Calculated properties

4H-CSi, Ti_Si–Si_C, 4H polytype, charge +3, spin 1/2, on the quasi-cubic site of C and the quasi-cubic site of Si, about Cs symmetry, nucleus: Ti with 2 Si at 2.25 to 2.29 Å and 4 C at 2.33 to 2.63 Å, part of the defect and with the most spin
functional: DFT-HSE06
remark: not checked against measurements; the ground state is unsure
e²qQ/h of ⁴⁷Ti: -71.8 MHz
quadrupolar asymmetry parameter ηQ: 0.10

periclase (MgO), Ti_Mg–Sc_Mg, charge 0, spin 3/2, about C2v symmetry, nucleus: Ti with 6 O at 2.17 to 2.23 Å, part of the defect and with the most spin
functional: DFT-HSE06
remark: not checked against measurements; the sign means little, as η is near 1
e²qQ/h of ⁴⁷Ti: -18.2 MHz
quadrupolar asymmetry parameter ηQ: 0.95

tetragonal O3SrTi, Mn_Ti, charge 0, spin 3/2, about C1 symmetry, nucleus: Ti with 6 O at 1.87 to 2.04 Å, 3.87 Å from the atom with the most spin, mean of 3 alike
functional: DD-PBE0 on HSE06 geometries
remark: not checked against measurements; some of the distortion may be the host's own; its structure isn't quite that of the measured centre
e²qQ/h of ⁴⁷Ti: 11.0 MHz

rutile O2Ti, Pt_Ti, charge -1, spin 1/2, about D2h symmetry, nucleus: Ti with 6 O at 1.88 to 1.99 Å, 3.58 Å from the atom with the most spin, mean of 4 alike
functional: DD-PBE0 on HSE06 geometries
remark: not checked against measurements
e²qQ/h of ⁴⁷Ti: -25.2 MHz